Computed values

Crystal & Symmetry & Case & Method & Remark & Result \\
\hline
tetragonal Pt$_{2}$Si & I4/mmm & freestanding 0.41 nm thick membrane with (112) surface orientation, made, 2-atomic-layer-thick film & PBEsol on rescaled r2SCAN geometries & not checked against measurements & excess energy over the bulk crystal (0 K) 0.823 eV/atom; excess energy per nominal surface area (0 K) 1.75 J/m² \\
clean β-Si$_{3}$N$_{4}$(0001) slab & - & surface Si atom (bonded to 3 N, and to O of the adsorbate; 0.2 Å below the adsorbate-free surface's top heavy atom) beside reacted iPrOH (split into C3H7O (on Si) and H (on N)), 0.67 nm⁻² coverage & r2SCAN on r2SCAN+rVV10 geometries & the surface is metastable, as it has a lower form; other products may be lower & Bader charge of Si (ground state) 3.12 e; Bader charge of Si (with the core hole, counting its charge) 3.14 e \\
Pca2₁ ZrO$_{2}$ with 6.25% In on cation sites, compensated by vacancies on 1.56% of O sites & - & -2% biaxial strain relative to the polar phase's (001) plane, lowest-energy orientation for this phase, one Zr$_{30}$In$_{2}$O$_{63}$ SQS cell & HSE06 on r2SCAN+rVV10 geometries & not checked against measurements & energy relative to the polar Pca21 film -22.1 meV per formula unit \\
cubic GaP & - & $\mathrm{Ga_{P}}$ center, total magnetic moment 1 μB for q = -1 and 0 μB for q = -2 & DD-r2SCAN & - & mass-weighted displacement ΔQ between the charge states (-1/-2) 2.10 amu^½ Å; largest displacement of an atom between the charge states (-1/-2) 0.10 Å \\
ordered Hf$_{0.5}$Zr$_{0.5}$O$_{2}$ & Pc & $\mathrm{Sr_{Hf}}$–$\mathrm{Sr_{Hf}}$, polar orthorhombic phase, Hf and Zr in alternate (001) planes, charge -1, spin 1/2, about C1 symmetry, nucleus: Sr with 8 O at 2.34 to 3.08 Å, part of the defect, 3.51 Å from the atom with the most spin & r2SCAN on HSE06 geometries & this charge is never the stable one & quadrupole coupling eQVzz/h of ⁸⁷Sr 78.6 MHz; net spin on the atom (in its Voronoi cell) 0.000 electrons \\
Au substituting for W in amorphous Ru$_{46}$W$_{28}$N$_{26}$ & - & avg. over sites & RPBE on r2SCAN geometries & not checked against measurements; a learned potential made the glass; only 1 site gave a value; sites were chosen for an easy hop of the host's atom & binding energy to a neighbouring W vacancy (positive if they attract) -0.74 eV; activation energy of the vacancy hop relative to W's own (barrier difference less binding) 0.79 eV \\
interstitial O near the interface of Al2O3 on GaN(0001) & - & 5.9 Å into the GaN from interface 1, the Ga face, (0001), of GaN against Al2O3, bonded to 4 Ga at charge +2, bonded to 3 Ga + 1 N at charge 0, Fermi level at the VBM of GaN, against O2 molecules & HSE06 & one site in one model; not checked against measurements & formation energy (charge 0) 1.87 eV \\
cubic HfC & Fm-3m & cleavage along the (110) plane, cleaved between atomic layers 1.64 Å apart, each surface terminated by both Hf and C & RPBE on rescaled r2SCAN geometries & not checked against measurements & relaxed work of separation (both faces together, in the 1×1 cell) 6.71 J/m²; rigid work of separation (both faces together, unrelaxed) 7.29 J/m²; peak traction (in rigid separation, estimated at r2SCAN's peak opening) 44.8 GPa \\
Al–CH$_{3}$CH(CH$_{2}$)CH$_{3}$ bond scission in surface-bound Al(CH$_{3}$CH(CH$_{2}$)CH$_{3}$)3, yielding Al(CH$_{3}$CH(CH$_{2}$)CH$_{3}$)2* and CH$_{3}$CH(CH$_{2}$)CH$_{3}$*, on Al/Ni-terminated NiAl(110) with a coadsorbed PF$_{3}$ layer of 1.8 per nm² & - & slab area 1.64 × 10⁻¹⁴ cm² per cell & optB88-vdW//rev-vdW-DF2 & the same calculation in rev-vdW-DF2 missed its lab check on clean surfaces' barriers; the saddle has no imaginary mode on a rigid slab; the clean surface's value is doubtful & energy of the transition state less that on the clean surface, both relative to the gas -0.19 eV \\
hydroxylated m-ZrO$_{2}$(-111) at a bridging OH coverage of 4.5 nm⁻² & - & C atom (bonded to 2 H and 2 C) of intact adsorbed (3-aminopropyl)triethoxysilane, 0.75 nm⁻² coverage & HSE06 ΔSCF on r2SCAN+rVV10 geometries & not checked against measurements; a bond of the surface opens & core-level C 1s binding-energy shift (relative to C bonded to 2 H and 2 C in gaseous APTES) -0.02 eV \\
bare β-Ga2O3(010) & - & ordered monolayer of the thiol C4H10S (R-SH → RS* + H*, R = butyl, H* on a surface anion), 2.91 molecules per nm², 2 per cell & BEEF-vdW on rev-vdW-DF2 geometries & not checked against measurements; the uncoated surface has a lower, rebuilt form & reaction energy per molecule (from the uncoated surface and the gas, negative if favourable) -2.20 eV \\
4H-SiC & - & $\mathrm{As_{Si}}$–$\mathrm{Mg_{Si}}$, 4H polytype, charge +1, spin 1, on the hexagonal site of Si and the quasi-cubic site of Si, about Cs symmetry, nucleus: Si with 4 C at 1.85 to 1.88 Å, 1.85 Å from the atom with the most spin, mean of 2 alike & PBEsol on HSE06 geometries & - & net spin on the atom (in its Voronoi cell) 0.009 electrons \\
a-In–Ga–Zn–O with cation ratio In:Ga:Zn = 1:4:1 & - & In atom (neighbours O at 2.10, 2.15, 2.21 and 2.58 Å; nearest metal Ga at 2.98 Å; 3.49 Å from the defect) with the most spin in its sphere at an O vacancy holding one H (charge 0; as H on metal; the missing O was bonded to 3 Ga and 1 Zn; nearest metals Ga at 1.7 Å, Ga at 1.9 Å, Ga at 2.5 Å, Zn at 2.7 Å and Ga at 3.6 Å) & r2SCAN & a learned potential made the glass; it may ionize in a larger cell; this form is never the stable one in HSE06 & net s spin on the atom (in its PAW sphere) 0.189 electrons; net p spin on the atom (in its PAW sphere) 0.059 electrons; net d spin on the atom (in its PAW sphere) 0.005 electrons \\
SiH(NMe2)3 adsorbed on amorphous HfO2 with 6.7 F per nm² & - & molecularly adsorbed at 0.84 per nm² & r2SCAN+rVV10 & not checked against measurements; one small patch, and a learned potential made the glass; the surface is metastable, as it has a lower form & adsorption energy (negative if bound) -2.09 eV \\
reaction Ir(acac)(CO)2(g) + 27/2 O3(g) → Ir(s) + 7 CO2(g) + 27/2 O2(g) + 7/2 H2O(g) & - & acac: acetylacetonate & r2SCAN+rVV10//rev-vdW-DF2 & this method missed its lab check, putting depositions too far uphill & electronic reaction energy -52.63 eV; reaction free energy with each gas at 1 bar (200 °C) -58.78 eV; reaction free energy with each gas at 1 bar (300 °C) -60.10 eV; reaction free energy with each gas at 1 bar (400 °C) -61.39 eV \\
MgO & Fm-3m & Cu on Mg's site, charge 0, spin 1/2, about D4h symmetry, nucleus: O with 1 Cu at 2.03 Å and 5 Mg at 2.11 to 2.17 Å, 2.03 Å from the atom with the most spin, mean of 2 alike & DD-PBE0 on HSE06 geometries & - & isotropic ¹⁷O hyperfine coupling a -36.9 MHz; axial ¹⁷O hyperfine coupling b (A∥ = a + 2b) -11.2 MHz; quadrupole coupling eQVzz/h of ¹⁷O -2.51 MHz; net spin on the atom (in its Voronoi cell) 0.059 electrons \\
H$_{3}$PO$_{4}$-induced Ti–O bond scission in TiF$_{3}$-OSi(OH)$_{3}$ (a cluster representing titanium silicate) in water & - & pathway with the entering group first bound to the metal, at 1 M etchant with 3 more explicit waters & LC-ωPBE-D3(BJ)/SMD//B3LYP-D4 & this method missed its lab check; includes the metal's uptake of water; the metal may hold too few waters; forms with a further bridge, which can be much lower, were left out & Gibbs energy of the reactant complex relative to the separated reactants (25 °C) -28.8 kJ/mol; Gibbs energy of the first transition state relative to the separated reactants (Ti-O forms, 25 °C) -5.7 kJ/mol; Gibbs energy of the first intermediate relative to the separated reactants (with the bond whole and a new group other than water on the metal, 25 °C) -44.2 kJ/mol; Gibbs energy of the second transition state relative to the separated reactants (H transfer, 25 °C) -25.9 kJ/mol; Gibbs energy of the second intermediate relative to the separated reactants (with the bond whole and a new group other than water on the metal, 25 °C) -29.3 kJ/mol; Gibbs energy of the third transition state relative to the separated reactants (Ti-O breaks, 25 °C) 3.1 kJ/mol \\
the gas-phase protolysis Ti(N(CH3)2)2Cl2 + N2H4 → Ti(N(CH3)2)2(NH2NH)Cl + HCl & - & - & PW6B95-D3(BJ) on a saddle from the learned potential OrbMol-v2 & not checked against measurements; DFT didn't confirm this saddle & transition-state electronic energy relative to the separated reactants (singlet path, step 2 of 2) 30.0 kJ/mol \\
hexagonal Co & P6$_{3}$/mmc & under [10-11] uniaxial tensile stress & PBEsol & - & strain energy (at 1% tensile strain) 1.0 meV/atom; strain energy (at 2.5% tensile strain) 5.9 meV/atom; strain energy (at 5% tensile strain) 22.5 meV/atom; strain energy (at 6.2% tensile strain) 34.1 meV/atom; strain energy (at 7.5% tensile strain) 47.4 meV/atom; strain energy (at 8.1% tensile strain) 54.2 meV/atom \\
near-interface O dangling-bond defect (O bonded to two Al) with additional H in a-Al$_{2}$O$_{3}$/monolayer MoS$_{2}$ & - & a-Al$_{2}$O$_{3}$ side of interface 1, d = 1.3 Å & HISS & one site in one model; the defect moves or rebonds away from this site; a lower structure may be missing; not checked against measurements & passivation reaction energy (negative if exothermic) exchanging atoms with H2 molecules (Fermi level at mid-gap of monolayer MoS2) -2.30 eV \\
sapphire (Al$_{2}$O$_{3}$) & - & $\mathrm{Ca_{Al}}$–$\mathrm{Si_{Al}}$, C1 geometry, q = -2 & r2SCAN & - & mean distance from Si to 2 O neighbours (for the defect's Si) 1.684 Å; net spin moment 0 μB \\
silanol-terminated SiO$_{2}$(101) in the α-cristobalite structure, α$_{OH}$ = 4.9 OH/nm² (single silanols only) & - & reaction O-Ru(C5H5)* + H2O → O-Ru(OH)* + CpH (co-reactant's ligand exchange; following O-H* + RuCp2 → O-Ru(C5H5)* + CpH; the grafted Ru is bonded to one O and one OH of the surface), slab model with a 1.63 nm² lateral cell & ωB97M-V//r2SCAN+rVV10 & not checked against measurements; the product has a lower form & reaction energy (from the separated reactants to the separated products) 2.38 eV; reaction energy (from the separated reactants to the adsorbed products, before desorption) 0.46 eV; desorption energy of the gaseous product 1.92 eV \\
amorphous oxide of Ga and Zn in the atomic ratio 2:1 & - & Ga atom (bonded to 4 O; 2.41 Å from the defect) at interstitial H (charge +1; as a hydroxyl; nearest metals Ga at 2.2 Å, Ga at 2.4 Å, Ga at 2.6 Å, Ga at 3.1 Å and Zn at 3.3 Å) & r2SCAN & such values missed their lab check; a learned potential made the glass & quadrupole coupling C_Q of ⁷¹Ga -14.8 MHz; field-gradient asymmetry η 0.26 \\
hexagonal MoTe$_{2}$ & - & $\mathrm{Ta_{i}}$ center & DD-RSH-CAM & a lower state may be missing; this method missed its lab check & highest stable charge 1 e; lowest stable charge -1 e \\